Simulation summary

At the DFT (r2SCAN) level, F4KSc [No. 123] shows a formation energy per atom of -3.8 eV atom⁻¹. According to DFT (r2SCAN), Na3(HSO4)(SO4)·H2O [No. 1] has a formation energy per atom of -1.6 eV atom⁻¹. At the DFT (r2SCAN) level, NiTaS2 [P63mc] (no spin) shows a formation energy per atom of -0.9 eV atom⁻¹. At the DFT (PBE) level, TiFeSb [F-43m] shows a formation energy per atom of -0.4 eV atom⁻¹. According to DFT (r2SCAN), FO2Ti2 [No. 15] has a formation energy per atom of -3.0 eV atom⁻¹. At the r2SCAN+U level, MoNi2O6 [No. 162] shows a formation energy per atom of -1.3 eV atom⁻¹. At the DFT (r2SCAN) level, B7PRu8 [No. 25] shows a formation energy per atom of -0.4 eV atom⁻¹. At the DFT (r2SCAN) level, CrSiTe3 [No. 148] shows a formation energy per atom of -0.3 eV atom⁻¹. According to r2SCAN+U, Sr2FeTaO6 [P21/c] has a formation energy per atom of -3.0 eV atom⁻¹. According to DFT (r2SCAN), Ca2PtAu [P4/mmm] has a formation energy per atom of -0.9 eV atom⁻¹. According to r2SCAN+rVV10, Cd2Mn5Fe2S10 [C2] has a formation energy per atom of -0.9 eV atom⁻¹. According to DFT (r2SCAN), CsSrF3 [R-3c] has a formation energy per atom of -3.7 eV atom⁻¹. According to r2SCAN+rVV10, BiFe2LaO6 [No. 146] has a formation energy per atom of -2.2 eV atom⁻¹. In the lab, HgPd (P4/mmm) shows a formation enthalpy of -11.3 kcal/mol. According to DFT (r2SCAN), HgPd [No. 63] has a formation energy per atom of -0.2 eV atom⁻¹. In experiments on CIN (R3m), the formation enthalpy is 166.2 kJ/mol (298 K). At the r2SCAN+D4 level, CIN [No. 160] shows a formation energy per atom of 0.6 eV atom⁻¹. At the DFT (r2SCAN) level, Zr2CAs [P63/mmc] shows a formation energy per atom of -1.1 eV atom⁻¹. According to r2SCAN+U, BaFe2O3 [Imm2] has a formation energy per atom of -1.9 eV atom⁻¹. According to DFT (PBE), Ge2La4Pt3Te2 [No. 44] has a formation energy per atom of -1.2 eV atom⁻¹. At the DFT (PBE) level, CuGe2IrLa [No. 129] shows a formation energy per atom of -0.7 eV atom⁻¹. According to DFT (r2SCAN), AuLi2Sn [No. 216] has a formation energy per atom of -0.5 eV atom⁻¹. According to DFT (r2SCAN), KLaO6Tc2 [No. 155] has a formation energy per atom of -2.3 eV atom⁻¹. At the DFT (r2SCAN) level, Cl2O8W3 [No. 183] shows a formation energy per atom of -2.1 eV atom⁻¹. At the DFT (r2SCAN) level, FeZn [No. 123] shows a formation energy per atom of 0.0 eV atom⁻¹. At the DFT (r2SCAN) level, P2S4Ti3Zr3 [No. 156] shows a formation energy per atom of -1.6 eV atom⁻¹.